[PBEsol ΔSCF on r2SCAN+rVV10 geometries] α-cristobalite SiO₂ (101) with silanol number αOH = 4.9 nm⁻² (single silanols), C atom (bonded to 3 H and C; one of 8 alike) of intact adsorbed Zr(OiPr)4, surface coverage 0.61 nm⁻² (remark: not checked against measurements; at best metastable, as a reacted form is lower): core-level C 1s binding-energy shift (relative to C bonded to 3 H and C in gaseous Zr(OiPr)4) = -0.16 eV